First-principles data

Crystal, System, Method, Remark, Isotropic hyperfine coupling constant of ⁶⁷Zn [MHz], ⁶⁷Zn anisotropic hyperfine constant b (A∥ = a + 2b) [MHz]
wurtzite ZnO, "Na–Li complex (Na(Zn)–Li(Zn)), charge -1, spin 1/2, about C1 symmetry, nucleus: Zn with 4 O at 1.95 to 1.99 Å, 1.99 Å from the atom with the most spin", PBEsol on HSE06 geometries, the isotropic part lacks core polarization, -14.0, -2.19